[HSE06-D3(BJ)//r2SCAN+rVV10] amorphous Si3N4 surface bearing 4.3 fluorine atoms and 4.3 NH groups per square nanometer, etch step (*N)3SiF + CH3F(g) → (*N)2SiF2 + *N(CH3) (CH3F breaking the Si-N back bond), 1.16 nm² slab cell, reaction at the Si with starting bonds of 1.58 Å to F and 1.73, 1.77 and 1.80 Å to N, of which the 1.80 Å one is cleaved (remark: one patch of a glass that a learned potential made; one site of one small amorphous model; the surface is metastable, as it has a lower form): calculated E_gap (thin slab, incl. surface states, before reaction) = 4.97 eV, E_HOMO (slab, before reaction, vs. vacuum) = -6.93 eV, E_LUMO (slab, before reaction, vs. vacuum) = -1.96 eV
[HSE06-D3(BJ)//r2SCAN+rVV10] NH2-terminated α-cristobalite SiO2(101) at 4.9 NH2 nm⁻², etch step (*O)3Si(NH2) + HCl(g) → (*O)3SiCl + NH3(g) (HCl replacing NH2), supercell cross-section 1.63 nm² (remark: the surface is metastable, as it has a lower form): calculated E_gap (thin slab, incl. surface states, before reaction) = 6.05 eV, E_HOMO (slab, before reaction, vs. vacuum) = -6.70 eV, E_LUMO (slab, before reaction, vs. vacuum) = -0.64 eV, calculated electronic band gap of the thin slab model at the end of the step, including surface states, with any evolved gas removed = 5.88 eV, position of the slab's highest occupied electronic level after the step and loss of any gaseous product (vacuum level set to zero) = -6.74 eV, E_LUMO of the reacted slab (E_vac = 0, any gas product removed) = -0.86 eV
[HSE06-D3(BJ)//r2SCAN+rVV10] (111)-oriented germanium in which every top surface atom carries one H atom, etch step (*Ge)SiCl3 + H2O(g) → *GeH + SiCl3(OH)(g) (H2O breaking the last Si-Ge back bond), supercell cross-section 1.25 nm² (remark: its k-points omit Γ, so the gap may be too wide): calculated E_gap (thin slab, incl. surface states, before reaction) = 1.82 eV, E_HOMO (slab, before reaction, vs. vacuum) = -5.17 eV, E_LUMO (slab, before reaction, vs. vacuum) = -3.34 eV, calculated HOMO–LUMO gap of the thin slab at the transition state, including surface states = 1.80 eV, calculated electronic band gap of the thin slab model at the end of the step, including surface states, with any evolved gas removed = 1.82 eV, position of the slab's highest occupied electronic level after the step and loss of any gaseous product (vacuum level set to zero) = -4.87 eV
[HSE06-D3(BJ)//r2SCAN+rVV10] (100) silicon with a 2×1 dimer reconstruction and every dimer atom singly H-terminated, etch step (*Si)2(*SiH)SiH + F2(g) → (*Si)2SiHF + *SiHF (F2 breaking the Si-Si dimer bond; doped with As; As in place of a subsurface Si, two bonds from the site), supercell cross-section 1.18 nm² (remark: a state is metallic, and so sensitive to the k-mesh; its electronic state is in doubt; its k-points omit Γ, so the gap may be too wide): calculated E_gap (thin slab, incl. surface states, before reaction) = 0.00 eV